crystal	system	functional	remark	thermochemical threshold at 0 K [eV]
gas-phase electron-impact dissociative ionization RhOBr + e⁻ → Br⁺ + RhO + 2e⁻	-	B2GP-PLYP-D3(BJ)//ωB97X-D3(BJ)	not checked against measurements	14.51
gas-phase dipolar dissociation e⁻ + C$_{3}$F$_{3}$ → CF$_{2}$C⁻ + CF⁺ + e⁻	parent molecule: trifluoropropargyl radical	CCSD(T)//ωB97X-D3(BJ)	not checked against measurements	11.97